First-principles data

HSE run on 4H-SiC, Mn_Si, lowest-energy configuration for each charge state (remark: a doubtful electronic state; its two charges lie on unlike sites or axes; it may have changed its form; not checked against measurements) finished: transition level above the valence band top at -1% strain under uniaxial stress along [100] (0/-1) = 1.583 eV